Relaxed structures from a DFT study of C on P's site at the In core of the 30° Shockley partial in InP (F-43m)

They can include metastable forms and reference structures, such as a clean host or a free molecule. Learned potentials proposed many of the starting structures, and made any amorphous part.

The defect in the dipole's cell (CIn288P287, charge +1), relaxed in r2SCAN:
576
Lattice="22.3452 -20.4671 0.9988 21.172 20.4671 -0.9253 0 0 16.707" pbc="T T T"
P 13.006 9.788 -0.402
P 27.518 9.775 -0.255
In 15.434 10.631 -0.274
In 29.917 10.631 -0.341
P 15.463 13.197 -0.253
P 17.896 6.39 -0.223
P 25.151 6.374 -0.187
In 20.316 7.227 -0.187
In 27.557 7.221 -0.245
P 20.286 9.783 -0.207
In 22.7 10.627 -0.202
P 22.699 13.184 -0.167
In 17.89 14.043 -0.175
In 25.106 14.033 -0.202
P 22.822 2.968 -0.098
In 17.972 3.837 -0.149
In 25.227 3.82 -0.124
P 17.956 16.605 -0.083
P 25.128 16.588 -0.12
In 20.384 17.469 -0.062
In 15.861 0.442 0.039
In 22.956 0.416 0.042
P 13.523 -0.481 0.142
P 18.302 -3.83 0.209
In 20.709 -2.982 0.178
In 13.55 -3.036 0.294
In 28.012 -2.984 0.251
P 30.527 -7.23 0.398
P 32.962 -3.745 0.373
In 11.178 -6.569 0.482
In 32.944 -6.333 0.491
P 11.228 -4.053 0.493
P 8.741 -7.293 0.618
In 6.347 -3.011 0.735
In 35.39 -2.946 0.814
P 6.389 -0.447 0.87
In 4.055 0.466 0.988
P 42.938 -0.438 1.099
P 35.633 -0.38 1.188
In 40.546 0.434 1.165
P 4.401 3.001 1.241
In 6.855 3.829 1.303
P 6.919 6.386 1.421
In 35.675 3.856 1.502
P 35.949 6.409 1.544
P 9.974 -0.639 1.63
In 33.565 1.012 1.598
In 9.358 7.2 1.62
P 11.893 2.92 1.719
C 33.576 3.16 1.655
In 31.172 7.279 1.711
P 31.139 9.823 1.735
In 11.794 10.664 1.668
In 14.304 3.824 1.848
P 14.245 6.382 1.767
P 28.776 6.392 1.835
P 16.653 9.788 1.825
In 26.314 10.626 1.84
In 28.82 3.834 1.89
P 21.527 6.378 1.909
In 16.67 7.229 1.856
In 23.939 7.223 1.899
P 23.906 9.779 1.884
In 19.075 10.631 1.881
P 19.092 13.191 1.914
P 26.306 13.181 1.873
In 21.508 14.042 1.931
P 19.189 2.977 1.961
P 26.432 2.97 1.974
In 21.602 3.823 1.978
P 21.564 16.601 2.021
In 23.977 17.466 1.995
P 24.198 -0.441 2.13
P 31.486 -0.355 2.106
In 12.244 0.408 2.144
In 19.353 0.428 2.141
In 26.596 0.421 2.106
In 21.928 -16.615 2.242
P 16.952 -0.426 2.189
P 19.516 -17.477 2.286
P 22.003 -14.057 2.33
In 24.421 -13.206 2.338
In 21.997 -6.394 2.342
P 21.937 -3.837 2.27
In 17.106 -2.979 2.302
In 24.35 -2.993 2.281
In 17.179 -13.212 2.385
P 17.195 -10.653 2.42
P 24.45 -10.645 2.372
In 19.603 -9.799 2.372
In 26.872 -9.797 2.42
P 19.585 -7.241 2.358
P 26.874 -7.231 2.391
In 14.755 -6.403 2.446
P 14.712 -3.846 2.409
P 29.281 -3.8 2.371
In 31.709 -2.92 2.422
In 29.298 -6.374 2.467
In 9.963 -3.105 2.475
P 31.726 -10.689 2.566
In 12.378 -9.816 2.563
P 12.359 -7.267 2.607
P 34.16 -7.222 2.605
In 7.536 -6.443 2.714
In 36.591 -6.394 2.818
P 7.56 -3.89 2.773
In 7.821 0.426 2.8
P 36.636 -3.82 2.897
In 39.086 -2.999 3.002
P 2.965 -0.441 3.096
P 39.28 -0.439 3.22
In 0.578 0.437 3.152
In 36.918 0.49 3.284
P 8.132 2.926 3.376
P 37.039 3.032 3.517
In 32.501 3.847 3.479
In 34.771 7.271 3.638
In 10.592 3.721 3.747
P 10.584 6.306 3.731
P 32.384 6.397 3.759
In 13.001 7.209 3.838
P 13.005 9.785 3.777
In 29.931 10.652 3.83
In 27.559 7.239 3.917
P 27.527 9.793 3.92
In 15.429 10.64 3.901
P 15.45 13.21 3.919
P 15.53 2.971 3.974
P 30.094 3.029 3.954
In 17.957 3.818 4.034
P 17.89 6.376 3.956
P 25.155 6.381 3.985
In 20.31 7.222 3.993
P 20.288 9.781 3.97
In 22.703 10.631 3.976
P 22.716 13.191 4.01
In 17.88 14.043 4
In 25.126 14.048 3.976
In 30.154 0.496 4.128
P 22.822 2.971 4.075
In 25.221 3.828 4.051
P 17.935 16.605 4.09
P 25.189 16.611 4.056
In 20.361 17.465 4.114
P 20.59 -0.437 4.216
P 27.799 -0.442 4.22
In 15.664 0.425 4.24
In 22.982 0.421 4.202
P 23.121 -17.474 4.327
In 25.545 -16.614 4.336
In 18.29 -16.608 4.363
P 25.624 -14.057 4.431
In 20.793 -13.203 4.422
P 23.215 -7.238 4.438
In 18.379 -6.395 4.448
P 18.323 -3.84 4.382
P 25.584 -3.837 4.387
In 20.724 -2.989 4.351
In 28.005 -2.992 4.431
P 13.224 -0.436 4.37
P 18.381 -14.053 4.464
In 28.049 -13.214 4.5
P 28.087 -10.65 4.519
P 20.813 -10.644 4.459
In 16.002 -9.802 4.518
In 23.228 -9.797 4.456
P 15.977 -7.25 4.516
In 25.635 -6.397 4.467
In 13.477 -2.987 4.475
P 13.602 -10.657 4.617
In 30.514 -9.807 4.634
P 30.527 -7.23 4.577
P 32.975 -3.756 4.572
In 11.116 -6.36 4.668
In 32.947 -6.347 4.671
P 11.059 -3.768 4.686
P 8.736 -7.262 4.795
In 6.434 -3.004 4.904
In 35.421 -2.997 5.003
P 6.732 -0.443 4.994
In 4.287 0.424 5.131
P 42.851 -0.44 5.272
In 40.464 0.442 5.335
P 35.7 -0.439 5.372
P 4.439 2.979 5.406
In 6.879 3.812 5.461
P 6.93 6.375 5.584
In 35.962 3.908 5.672
P 35.967 6.452 5.729
P 33.528 3.168 5.789
In 9.362 7.199 5.788
In 11.794 10.662 5.846
In 33.54 0.691 5.874
P 11.842 2.885 5.928
P 14.231 6.359 5.95
In 31.167 7.243 5.852
P 31.142 9.796 5.891
In 14.276 3.793 6.038
In 28.837 3.851 6.033
P 28.766 6.399 6.001
In 16.659 7.218 6.03
P 16.648 9.781 5.996
In 26.313 10.618 6.017
P 19.196 2.976 6.135
P 26.445 2.974 6.134
P 21.531 6.376 6.085
In 23.942 7.22 6.075
P 23.905 9.775 6.062
In 19.072 10.627 6.055
P 19.091 13.188 6.083
P 26.3 13.172 6.056
In 21.509 14.042 6.101
In 21.608 3.821 6.156
P 21.568 16.603 6.182
In 23.981 17.475 6.151
P 16.974 -0.436 6.286
P 24.169 -0.443 6.309
P 31.366 -0.44 6.266
In 19.369 0.425 6.277
In 26.556 0.424 6.282
P 19.481 -17.472 6.446
In 21.903 -16.615 6.414
P 21.991 -14.058 6.505
In 24.408 -13.203 6.516
P 24.441 -10.645 6.547
P 19.584 -7.235 6.542
In 21.996 -6.393 6.523
P 14.712 -3.858 6.534
P 21.933 -3.837 6.453
In 17.104 -2.989 6.457
In 24.345 -2.994 6.46
In 17.201 -13.184 6.568
P 17.202 -10.632 6.607
In 19.611 -9.791 6.554
In 26.864 -9.806 6.6
P 26.861 -7.243 6.569
In 14.759 -6.414 6.602
In 29.284 -6.398 6.649
P 29.25 -3.831 6.553
In 31.679 -2.987 6.622
In 12.106 0.401 6.566
P 31.727 -10.691 6.74
In 12.375 -9.828 6.695
P 12.361 -7.279 6.694
P 34.16 -7.227 6.788
In 7.531 -6.458 6.904
In 9.928 -3.104 6.916
In 36.59 -6.398 7.008
P 7.529 -3.91 6.995
P 36.635 -3.829 7.106
In 39.084 -3.002 7.188
P 2.988 -0.428 7.18
In 7.68 0.442 7.228
In 0.59 0.436 7.261
P 39.269 -0.443 7.417
In 36.895 0.464 7.546
P 8.087 2.962 7.579
P 9.932 -0.631 7.742
P 37.084 3.011 7.752
In 34.77 7.292 7.836
In 10.559 3.74 7.943
P 10.573 6.319 7.91
In 32.342 3.938 7.956
P 32.357 6.474 7.956
In 12.996 7.211 8.015
P 13.005 9.786 7.954
In 29.924 10.616 7.996
P 15.561 2.975 8.148
P 29.995 3.001 8.144
P 17.898 6.389 8.131
In 27.558 7.219 8.105
P 20.286 9.782 8.147
P 27.52 9.772 8.097
In 15.432 10.632 8.076
P 15.462 13.198 8.095
In 17.975 3.836 8.207
In 25.236 3.817 8.229
P 25.153 6.37 8.164
In 20.318 7.226 8.168
In 22.701 10.626 8.154
P 22.698 13.183 8.187
In 17.889 14.041 8.174
In 25.106 14.032 8.153
P 25.127 16.588 8.234
In 30.112 0.462 8.318
P 22.829 2.967 8.253
P 17.958 16.601 8.261
In 20.384 17.469 8.286
P 27.75 -0.451 8.378
P 20.549 -0.43 8.4
In 15.864 0.441 8.394
In 22.955 0.415 8.389
P 23.121 -17.475 8.486
In 25.549 -16.619 8.491
In 20.707 -2.983 8.528
P 13.525 -0.481 8.496
In 18.322 -16.611 8.565
P 18.386 -14.055 8.645
P 25.625 -14.062 8.596
In 20.796 -13.205 8.603
P 20.815 -10.647 8.637
In 23.229 -9.802 8.636
P 23.212 -7.244 8.616
In 18.367 -6.387 8.628
In 25.629 -6.404 8.646
P 18.3 -3.83 8.561
P 25.572 -3.847 8.564
In 13.551 -3.037 8.647
In 27.987 -2.996 8.614
In 28.055 -13.23 8.667
P 28.087 -10.664 8.694
In 15.988 -9.789 8.7
P 15.958 -7.234 8.698
P 13.577 -10.622 8.795
In 30.513 -9.816 8.811
P 30.525 -7.24 8.756
In 11.179 -6.571 8.835
P 11.228 -4.055 8.846
P 32.977 -3.763 8.757
In 32.946 -6.348 8.853
P 8.744 -7.305 8.965
In 6.346 -3.013 9.09
In 35.417 -2.928 9.195
P 6.388 -0.448 9.222
In 4.053 0.465 9.338
P 42.932 -0.437 9.433
In 40.537 0.43 9.491
P 35.587 -0.385 9.578
P 4.396 3 9.593
In 6.851 3.827 9.657
P 6.917 6.384 9.775
In 35.915 3.898 9.869
P 35.969 6.444 9.907
P 9.973 -0.64 9.985
P 33.509 3.137 10.042
In 9.356 7.198 9.974
In 11.793 10.662 10.025
P 11.893 2.919 10.073
P 14.245 6.381 10.122
In 31.151 7.284 10.066
P 31.137 9.827 10.083
In 14.304 3.823 10.202
P 28.769 6.385 10.191
In 16.67 7.229 10.208
P 16.652 9.789 10.176
P 23.91 9.775 10.238
In 19.074 10.632 10.234
In 26.319 10.621 10.195
P 26.308 13.177 10.227
P 19.199 2.978 10.316
P 26.438 2.966 10.33
In 21.615 3.82 10.336
In 28.831 3.831 10.271
P 21.533 6.375 10.264
In 23.946 7.218 10.256
P 19.09 13.191 10.266
In 21.506 14.043 10.284
In 23.974 17.466 10.347
P 31.264 -0.458 10.389
P 21.561 16.603 10.372
P 16.958 -0.425 10.543
P 24.175 -0.445 10.485
In 12.244 0.407 10.498
In 19.361 0.428 10.497
In 26.568 0.415 10.469
P 19.514 -17.481 10.635
In 21.926 -16.62 10.592
P 21.929 -3.839 10.623
In 24.34 -2.997 10.636
P 21.999 -14.063 10.682
In 17.201 -13.187 10.746
In 24.416 -13.215 10.692
P 24.441 -10.656 10.725
In 19.61 -9.792 10.727
P 26.853 -7.255 10.745
P 19.584 -7.237 10.712
In 21.995 -6.394 10.697
P 29.229 -3.849 10.728
In 17.108 -2.979 10.655
In 33.501 0.677 10.7
P 17.202 -10.635 10.776
In 26.862 -9.815 10.774
In 14.755 -6.402 10.8
In 29.273 -6.408 10.824
P 14.713 -3.845 10.762
In 9.962 -3.107 10.828
In 31.643 -2.964 10.773
P 31.725 -10.693 10.921
In 12.38 -9.818 10.919
P 12.36 -7.268 10.96
P 34.162 -7.228 10.966
In 7.541 -6.453 11.065
P 7.561 -3.898 11.125
In 36.595 -6.402 11.175
In 7.818 0.425 11.154
P 36.656 -3.839 11.259
In 39.103 -3.008 11.357
P 2.961 -0.44 11.444
In 0.573 0.436 11.495
P 39.354 -0.457 11.566
In 36.969 0.388 11.655
P 8.13 2.926 11.729
P 37.088 2.964 11.913
In 34.781 7.272 12.02
In 10.59 3.72 12.1
P 10.582 6.305 12.085
P 13.005 9.783 12.132
In 32.391 3.982 12.205
P 32.355 6.507 12.155
In 13 7.208 12.192
In 29.936 10.643 12.192
P 15.532 2.97 12.328
P 30.049 2.965 12.343
P 17.891 6.376 12.308
P 25.163 6.375 12.345
In 20.312 7.222 12.345
In 27.567 7.231 12.287
P 20.288 9.781 12.323
P 27.531 9.786 12.277
In 15.43 10.635 12.256
In 22.704 10.631 12.328
P 15.453 13.202 12.277
In 25.126 14.049 12.328
P 22.838 2.971 12.436
In 17.96 3.818 12.386
In 25.244 3.82 12.422
P 22.714 13.192 12.362
In 17.88 14.04 12.357
P 25.187 16.611 12.408
In 30.135 0.393 12.526
P 17.94 16.599 12.452
In 20.362 17.464 12.47
P 27.749 -0.455 12.585
P 20.596 -0.434 12.576
In 15.667 0.425 12.594
In 22.991 0.42 12.572
P 23.114 -17.474 12.682
In 18.309 -16.623 12.737
In 25.539 -16.617 12.689
P 25.564 -3.85 12.742
P 18.324 -3.837 12.738
In 20.726 -2.987 12.709
P 13.226 -0.435 12.723
P 18.386 -14.062 12.82
P 25.622 -14.059 12.785
In 20.794 -13.208 12.778
P 20.812 -10.648 12.813
In 23.226 -9.803 12.811
P 23.208 -7.245 12.792
In 18.381 -6.392 12.804
In 25.626 -6.407 12.822
In 13.478 -2.987 12.829
In 27.979 -3 12.789
In 28.048 -13.216 12.855
P 28.088 -10.652 12.874
In 16.005 -9.795 12.877
P 15.979 -7.244 12.871
P 30.532 -7.231 12.929
P 32.987 -3.734 12.91
P 13.606 -10.653 12.973
In 30.516 -9.806 12.988
In 11.116 -6.36 13.022
In 32.948 -6.322 13.022
P 11.059 -3.769 13.039
P 8.738 -7.269 13.149
In 6.433 -3.007 13.255
P 6.727 -0.445 13.347
In 35.455 -2.971 13.357
In 4.28 0.424 13.484
In 33.609 0.683 13.512
P 42.877 -0.443 13.629
In 40.495 0.437 13.694
P 35.847 -0.47 13.795
P 4.436 2.979 13.76
In 6.878 3.812 13.815
P 6.929 6.376 13.938
In 35.948 3.892 14.031
P 35.978 6.443 14.093
In 9.361 7.201 14.142
In 11.793 10.669 14.198
P 11.842 2.885 14.28
P 33.562 3.115 14.291
P 14.231 6.358 14.303
In 31.161 7.264 14.279
P 31.139 9.814 14.273
In 14.276 3.793 14.39
In 28.871 3.829 14.436
P 21.532 6.376 14.438
P 28.771 6.384 14.371
In 16.659 7.217 14.383
In 23.944 7.22 14.429
P 16.649 9.78 14.351
P 23.905 9.776 14.414
In 19.072 10.627 14.409
In 26.314 10.619 14.371
P 19.092 13.187 14.441
P 26.3 13.173 14.409
P 19.197 2.977 14.488
P 26.464 2.973 14.516
In 21.609 3.822 14.508
In 21.509 14.043 14.456
P 21.567 16.603 14.54
In 23.98 17.476 14.506
P 16.975 -0.435 14.641
P 31.5 -0.369 14.605
In 19.37 0.427 14.634
P 24.185 -0.44 14.684
In 26.58 0.422 14.669
P 19.487 -17.475 14.827
In 21.903 -16.615 14.778
P 21.935 -3.835 14.811
In 17.105 -2.987 14.812
In 24.348 -2.992 14.819
P 21.995 -14.058 14.861
In 17.203 -13.185 14.921
In 24.41 -13.202 14.87
P 24.444 -10.644 14.902
In 19.613 -9.789 14.908
P 19.586 -7.233 14.897
P 26.866 -7.239 14.921
In 21.998 -6.391 14.879
P 14.713 -3.856 14.888
P 29.262 -3.82 14.894
In 31.675 -2.904 14.928
In 12.105 0.401 14.918
P 17.206 -10.632 14.961
In 26.866 -9.802 14.953
P 12.361 -7.275 15.049
In 14.76 -6.411 14.958
In 29.289 -6.385 14.994
P 31.727 -10.689 15.095
In 12.376 -9.823 15.052
P 34.159 -7.22 15.137
In 7.531 -6.458 15.257
P 7.529 -3.91 15.347
In 9.927 -3.104 15.268
In 36.594 -6.405 15.365
P 36.646 -3.842 15.463
In 39.088 -2.996 15.546
P 2.989 -0.428 15.539
In 0.592 0.437 15.626
In 7.677 0.442 15.58
P 39.334 -0.446 15.791
In 36.974 0.486 15.877
P 8.087 2.962 15.931
P 9.931 -0.63 16.093
P 37.053 3.025 16.144
In 34.763 7.298 16.193
In 10.559 3.74 16.296
P 10.574 6.32 16.263
P 32.379 6.419 16.34
In 12.996 7.213 16.368
P 15.559 2.976 16.501
P 30.084 3.016 16.54
In 32.51 3.86 16.538
In 30.222 0.473 16.66
P 23.126 -17.475 16.847
In 25.552 -16.617 16.848
P 20.55 -0.429 16.758
P 27.841 -0.434 16.752
In 18.291 -16.612 16.937
P 25.592 -3.835 16.919
P 18.389 -14.056 16.998
P 25.627 -14.059 16.951
In 20.796 -13.203 16.958
In 28.057 -13.225 17.022
P 28.09 -10.658 17.048
P 20.819 -10.645 16.992
In 23.232 -9.796 16.99
P 23.222 -7.238 16.97
In 18.368 -6.386 16.982
In 25.64 -6.393 16.998
P 13.579 -10.617 17.148
In 15.99 -9.79 17.054
P 15.96 -7.234 17.052
In 30.515 -9.808 17.164
